## CuAl2-type NiTa2, under biaxial strain of -2% in the (100) plane
EAM (force field) results
minimum optical phonon frequency ω_min at the Γ point (imaginary modes negative): 74.42 cm-1

## InGeGaTe3 [I4mm], +1% biaxial strain in the (100) plane
DFT-PBEsol results
minimum optical phonon frequency ω_min at the Γ point (imaginary modes negative): -26.22 cm-1

## CdBe2S2Se [Cmc2_1]
PET-OMat-S (machine-learned potential) results
minimum optical phonon frequency ω_min at the Γ point (imaginary modes negative): 58.98 cm-1

## ordered Sc0.5In0.25Al0.25N [C2/m], -1.6% uniaxial deformation along [100]
DFT-r2SCAN results
minimum optical phonon frequency ω_min at the Γ point (imaginary modes negative): 162.4 cm-1

## In2CdGeN4 [I-42m]
DFT-PBEsol results
minimum optical phonon frequency ω_min at the Γ point (imaginary modes negative): 112.5 cm-1
average κ_L at 300 K: 35.39 W/m-K
lattice thermal conductivity perpendicular to the c axis at 300 K: 36.77 W/m-K
κ_ph ∥ c at 300 K: 32.61 W/m-K
average lattice thermal conductivity of the isotopically pure crystal at 300 K: 37.37 W/m-K

## LaAg2InO4 [P-3m1]
DFT (LDA) results
minimum optical phonon frequency ω_min at the Γ point (imaginary modes negative): 26.98 cm-1

## Ba5TeSe4 [Immm]
DFT-r2SCAN results
minimum optical phonon frequency ω_min at the Γ point (imaginary modes negative): 46.48 cm-1
ε_∞ (isotropic average): 4.885
directionally averaged long-wavelength refractive index: 2.210

## Hg2Cd3MgS6 [P3m1], +0.8% uniaxial deformation along [11-20]
DFT-PBEsol results
minimum optical phonon frequency ω_min at the Γ point (imaginary modes negative): 21.60 cm-1

## MgNaPO4 [I-4], under 20 GPa pressure
DFT-r2SCAN results
minimum optical phonon frequency ω_min at the Γ point (imaginary modes negative): 143.6 cm-1

## TaZnAl2 [P4/mmm]
DFT-PBEsol results
minimum optical phonon frequency ω_min at the Γ point (imaginary modes negative): 138.0 cm-1
ρ_ab (phonon-limited, 300 K): 13.54 μΩ-cm
e-ph resistivity at 300 K (I ∥ c): 12.44 μΩ-cm
electron-phonon coupling strength λ: 0.407
electron mean free path λ (300 K): 8.558 nm

## Li9NTe3 [Pm-3m]
DFT-PBEsol results
minimum optical phonon frequency ω_min at the Γ point (imaginary modes negative): 91.55 cm-1
ε_∞ (isotropic average): 5.823
average κ_L at 300 K: 2.346 W/m-K
average lattice thermal conductivity of the isotopically pure crystal at 300 K: 2.397 W/m-K
directionally averaged long-wavelength refractive index: 2.413
optical birefringence (extraordinary minus ordinary): 0.000

## CeNaS2 [R-3m], using the NaCeSe2 cell parameters
DFT-PBEsol results
minimum optical phonon frequency ω_min at the Γ point (imaginary modes negative): 77.44 cm-1

## TiZnCs2Te4 [I-42m]
PET-OMat-S (machine-learned potential) results
minimum optical phonon frequency ω_min at the Γ point (imaginary modes negative): 25.77 cm-1

## In4AlP4Sb [Imm2]
DFT-HSE06 results
minimum optical phonon frequency ω_min at the Γ point (imaginary modes negative): 41.61 cm-1

## NiRh2Sb [I4/mmm]
HISS results
minimum optical phonon frequency ω_min at the Γ point (imaginary modes negative): 160.5 cm-1

## Nb2Pt3 [Immm]
MACE-MPA-0 (machine-learned potential) results
minimum optical phonon frequency ω_min at the Γ point (imaginary modes negative): 69.20 cm-1